NdSmO2(O2) [Cm]; r2SCAN; volume per atom: 14.2 Å³ per atom